Simulation summary

[G0W0@r2SCAN (with r2SCAN's spin-orbit coupling added)] Sb(N3)3 (antimony triazide) [#2]: theoretical min. direct gap (G0W0, incl. SOC) = 4.32 eV, theoretical difference between the direct and fundamental band gaps (G0W0+SOC) = 0.04 eV
[G0W0@r2SCAN (with r2SCAN's spin-orbit coupling added)] Zn4CsAs3 [#123]: theoretical min. direct gap (G0W0, incl. SOC) = 0.64 eV, theoretical difference between the direct and fundamental band gaps (G0W0+SOC) = 0.00 eV
[G0W0@r2SCAN (with r2SCAN's spin-orbit coupling added)] SnCd6Hg3Li2Te4Se8 [#81]: theoretical min. direct gap (G0W0, incl. SOC) = 1.26 eV, theoretical difference between the direct and fundamental band gaps (G0W0+SOC) = 0.00 eV
[G0W0@r2SCAN (with r2SCAN's spin-orbit coupling added)] In7GaO12 [C2/c]: theoretical min. direct gap (G0W0, incl. SOC) = 2.99 eV, theoretical difference between the direct and fundamental band gaps (G0W0+SOC) = 0.04 eV
[G0W0@r2SCAN (with r2SCAN's spin-orbit coupling added)] CdNa2O2 [#15]: theoretical min. direct gap (G0W0, incl. SOC) = 2.84 eV, theoretical difference between the direct and fundamental band gaps (G0W0+SOC) = 0.00 eV
[G0W0@r2SCAN (with r2SCAN's spin-orbit coupling added)] As2TeSe2 [#12]: theoretical min. direct gap (G0W0, incl. SOC) = 1.10 eV, theoretical difference between the direct and fundamental band gaps (G0W0+SOC) = 0.13 eV
[G0W0@r2SCAN (with r2SCAN's spin-orbit coupling added)] SnHf4Rb4O12 [#164]: theoretical min. direct gap (G0W0, incl. SOC) = 5.91 eV, theoretical difference between the direct and fundamental band gaps (G0W0+SOC) = 0.00 eV
[G0W0@r2SCAN (with r2SCAN's spin-orbit coupling added)] BiNbO4 (bismuth niobate) [#2]: theoretical min. direct gap (G0W0, incl. SOC) = 4.01 eV, theoretical difference between the direct and fundamental band gaps (G0W0+SOC) = 0.00 eV
[G0W0@r2SCAN (with r2SCAN's spin-orbit coupling added)] Rb2CdO2 [C2/c]: theoretical min. direct gap (G0W0, incl. SOC) = 3.20 eV, theoretical difference between the direct and fundamental band gaps (G0W0+SOC) = 0.00 eV
[G0W0@r2SCAN (with r2SCAN's spin-orbit coupling added)] Sb8O11 [P3m1]: theoretical min. direct gap (G0W0, incl. SOC) = 3.14 eV, theoretical difference between the direct and fundamental band gaps (G0W0+SOC) = 0.28 eV
[G0W0@r2SCAN (with r2SCAN's spin-orbit coupling added)] Zn2SrAs2 [#164]: theoretical min. direct gap (G0W0, incl. SOC) = 1.19 eV, theoretical difference between the direct and fundamental band gaps (G0W0+SOC) = 0.00 eV
[G0W0@r2SCAN (with r2SCAN's spin-orbit coupling added)] Ag2PdCl4 [P4/ncc]: theoretical min. direct gap (G0W0, incl. SOC) = 2.56 eV, theoretical difference between the direct and fundamental band gaps (G0W0+SOC) = 0.03 eV
[G0W0@r2SCAN (with r2SCAN's spin-orbit coupling added)] NbMg2Na3O6 [#182]: theoretical min. direct gap (G0W0, incl. SOC) = 6.35 eV, theoretical difference between the direct and fundamental band gaps (G0W0+SOC) = 0.00 eV
[G0W0@r2SCAN (with r2SCAN's spin-orbit coupling added)] HgAg2SI2 [#36]: theoretical min. direct gap (G0W0, incl. SOC) = 2.52 eV, theoretical difference between the direct and fundamental band gaps (G0W0+SOC) = 0.00 eV
[G0W0@r2SCAN (with r2SCAN's spin-orbit coupling added)] Bi5As11O23 [P1]: theoretical min. direct gap (G0W0, incl. SOC) = 3.68 eV, theoretical difference between the direct and fundamental band gaps (G0W0+SOC) = 0.07 eV
[G0W0@r2SCAN (with r2SCAN's spin-orbit coupling added)] HgK2Te [#123]: theoretical min. direct gap (G0W0, incl. SOC) = 2.19 eV, theoretical difference between the direct and fundamental band gaps (G0W0+SOC) = 0.11 eV